Simulation summary

| Crystal | System | Theory | Remark | Result |
|---|---|---|---|---|
| SiOCN (amorphous, 11 at% H, model formula Si₄₀O₄₀N₁₈C₁₀H₁₄) | one He atom, migration bottleneck in a single cell, within a ring of 11 Si, 2 C, 2 N and 7 O, nearest atom of the unperturbed glass 2.25 Å from the center, He–H the shortest contact at 2.28 Å | PBE0-D3(BJ) on r2SCAN+rVV10 geometries | not checked against measurements; the glass is a bond-switching model | percolation barrier for permeation through the glass, measured from the free gas 0.00 eV; diffusion activation energy ED (maximum along the most favourable pathway through the glass, measured from the most stable site) 0.05 eV |
| amorphous SiBCN with 8% H (modelled as Si28B24N54C8H10) | one Ne atom, at one cell's bottleneck, in a ring of 8 Si, 3 B and 11 N atoms, centred 1.97 Å from the nearest atom of the undisturbed glass, closest contact Ne to H 2.06 Å | PBE0-D3(BJ) on r2SCAN+rVV10 geometries | not checked against measurements; the glass is a bond-switching model | percolation barrier for permeation through the glass, measured from the free gas 0.45 eV; diffusion activation energy ED (maximum along the most favourable pathway through the glass, measured from the most stable site) 0.55 eV |
| organosilicate glass (SiCOH) with two methyl groups to three Si (modelled as Si27C18O45H54) | one NH3 molecule | r2SCAN on r2SCAN+rVV10 geometries | not checked against measurements; the glass is a bond-switching model; in some cells a lower path may be missing, or what the saddle joins is unconfirmed, or the barrier is only a lower bound for its path, or the top is approximate, as no saddle converged | median permeation barrier over 5 cells (highest point on the lowest-barrier path through the glass, relative to the free gas) 0.13 eV; migration barrier from the lowest-energy site to the highest saddle point on the most favorable path through the glass, median across 5 simulation cells 0.34 eV |
| P-doped silica glass (PSG, atomic P/Si = 1/8, Si₃₂P₄O₇₄ supercell) | one CO molecule, diffusion bottleneck in a single cell, its center 2.21 Å from the closest atom of the guest-free glass, closest contact d(O···O) = 2.53 Å | PBE0-D3(BJ) on r2SCAN+rVV10 geometries | not checked against measurements; the glass is a bond-switching model | percolation barrier for permeation through the glass, measured from the free gas 0.76 eV; diffusion activation energy ED (maximum along the most favourable pathway through the glass, measured from the most stable site) 1.10 eV |
| hydrogenated amorphous silicon nitride (SiN:H) with 20% H (modelled as Si44N62H26) | one NH3 molecule, at one cell's bottleneck, in a ring of 9 Si and 9 N atoms, centred 1.7 Å from the nearest atom of the undisturbed glass, closest contact N to H 1.66 Å | r2SCAN on r2SCAN+rVV10 geometries | not checked against measurements; the glass is a bond-switching model; for the intact gas, which may also react with the glass | percolation barrier for permeation through the glass, measured from the free gas 1.19 eV; diffusion activation energy ED (maximum along the most favourable pathway through the glass, measured from the most stable site) 1.71 eV |
| organosilicate glass (SiCOH) with CH2 as a quarter of its bridges (modelled as Si32C16O48H32) | one H2O molecule, at one cell's bottleneck, in a ring of 8 Si, 2 C and 6 O atoms, centred 1.51 Å from the nearest atom of the undisturbed glass, closest contact H to O 1.78 Å | r2SCAN+rVV10 | not checked against measurements; the glass is a bond-switching model | percolation barrier for permeation through the glass, measured from the free gas 0.00 eV; diffusion activation energy ED (maximum along the most favourable pathway through the glass, measured from the most stable site) 0.53 eV; zero-point contribution to the permeation barrier 0.08 eV |
| a-SiC:H (42 at.% H, Si₄₀C₄₄H₆₀) | one CO molecule, passing through one cell's bottleneck ring (12 Si, 12 C), centered 1.31 Å from the nearest glass atom before insertion, nearest contact C···H = 2.06 Å | r2SCAN+rVV10 | not checked against measurements; the glass is a bond-switching model; for the intact gas, which may also react with the glass | percolation barrier for permeation through the glass, measured from the free gas 1.89 eV; diffusion activation energy ED (maximum along the most favourable pathway through the glass, measured from the most stable site) 1.63 eV; zero-point contribution to the permeation barrier 0.05 eV |
| a-C:H with a hydrogen content of 36 at.% (simulation cell C₉₆H₅₄) | one triplet O2 molecule | r2SCAN on r2SCAN+rVV10 geometries | not checked against measurements; the glass is a bond-switching model; the search can miss sites where the gas takes an electron or reacts; in some cells a lower path may be missing, or another electronic state may be lower, or the top is approximate, as no saddle converged | median permeation barrier over 5 cells (highest point on the lowest-barrier path through the glass, relative to the free gas) 1.55 eV; migration barrier from the lowest-energy site to the highest saddle point on the most favorable path through the glass, median across 5 simulation cells 1.34 eV |
| OSG network (SiCOH) of composition Si₃₀C₁₀O₅₅H₃₀ with a third as many CH3 groups as silicon atoms | one Cl2 molecule, at the bottleneck in one periodic cell, closest contact 2.56 Å between Cl of the gas and H of the glass, opening centred 1.67 Å from the nearest atom of the undisturbed structure | r2SCAN+rVV10 | not checked against measurements; the glass is a bond-switching model; the top is approximate, as no saddle converged | percolation barrier for permeation through the glass, measured from the free gas -0.10 eV; diffusion activation energy ED (maximum along the most favourable pathway through the glass, measured from the most stable site) 0.41 eV; zero-point contribution to the permeation barrier 0.02 eV |
| amorphous SiO₂ network | one HF molecule, at the bottleneck of one simulation cell, within a ring of 8 Si and 8 O, centered 2.17 Å from the nearest atom of the unperturbed glass, shortest contact H···O 1.58 Å | r2SCAN+rVV10 | not checked against measurements; a learned potential made the glass | percolation barrier for permeation through the glass, measured from the free gas -0.05 eV; diffusion activation energy ED (maximum along the most favourable pathway through the glass, measured from the most stable site) 0.47 eV; zero-point contribution to the permeation barrier 0.08 eV |
| hydrogenated amorphous silicon carbonitride (SiCN:H) with 39% H (modelled as Si36N22C28H54) | one Kr atom, at one cell's bottleneck, centred 1.09 Å from the nearest atom of the undisturbed glass, closest contact Kr to H 2.51 Å | PBE0-D3(BJ) on r2SCAN+rVV10 geometries | not checked against measurements; the glass is a bond-switching model | percolation barrier for permeation through the glass, measured from the free gas 0.87 eV; diffusion activation energy ED (maximum along the most favourable pathway through the glass, measured from the most stable site) 1.01 eV |
| OSG (SiCOH) with one methyl group per Si atom (modeled as Si₂₂C₂₂O₃₃H₆₆) | one Ne atom, at the bottleneck in one periodic cell, closest contact 2.22 Å between Ne of the gas and H of the glass, opening centred 1.28 Å from the nearest atom of the undisturbed structure | r2SCAN+rVV10 | not checked against measurements; the glass is a bond-switching model | percolation barrier for permeation through the glass, measured from the free gas 0.21 eV; diffusion activation energy ED (maximum along the most favourable pathway through the glass, measured from the most stable site) 0.33 eV; zero-point contribution to the permeation barrier 0.02 eV |
| amorphous Si₄O₅N₂ network | one Cl2 molecule, diffusion bottleneck of a single cell, in an Si8N4O4 ring, centered 1.91 Å from the closest atom of the guest-free glass, closest contact d(Cl–O) = 2.50 Å | r2SCAN on r2SCAN+rVV10 geometries | not checked against measurements; a learned potential made the glass; for the intact gas, which may also react with the glass | percolation barrier for permeation through the glass, measured from the free gas 4.86 eV; diffusion activation energy ED (maximum along the most favourable pathway through the glass, measured from the most stable site) 4.51 eV |
| hydrogen-free a-SiOC containing 9 at.% carbon (Si₄₂C₁₀O₆₄ cell) | one He atom, diffusion bottleneck of a single cell, in an Si6C1O5 ring, centered 1.78 Å from the closest atom of the guest-free glass, closest contact d(He–O) = 2.16 Å | PBE0-D3(BJ) on r2SCAN+rVV10 geometries | not checked against measurements; the glass is a bond-switching model | percolation barrier for permeation through the glass, measured from the free gas 0.65 eV; diffusion activation energy ED (maximum along the most favourable pathway through the glass, measured from the most stable site) 0.70 eV |
| amorphous ZrO₂ network | one He atom, at the bottleneck of one simulation cell, within a ring of 3 Zr and 3 O, centered 1.29 Å from the nearest atom of the unperturbed glass, shortest contact He···O 1.98 Å | PBE0-D3(BJ) on r2SCAN+rVV10 geometries | not checked against measurements; a learned potential made the glass; bonds of the glass change | percolation barrier for permeation through the glass, measured from the free gas 2.16 eV; diffusion activation energy ED (maximum along the most favourable pathway through the glass, measured from the most stable site) 2.00 eV |
| hydrogenated amorphous silicon carbonitride (a-SiCN:H, 21 at.% H, Si₄₆N₃₂C₂₆H₂₈ cell) | one H2O molecule | r2SCAN on r2SCAN+rVV10 geometries | not checked against measurements; the glass is a bond-switching model; for the intact gas, which may also react with the glass; may be too low, as a cell with no path isn't counted; in some cells a lower path may be missing | median permeation barrier over 4 cells (highest point on the lowest-barrier path through the glass, relative to the free gas) 1.15 eV; migration barrier from the lowest-energy site to the highest saddle point on the most favorable path through the glass, median across 4 simulation cells 1.67 eV |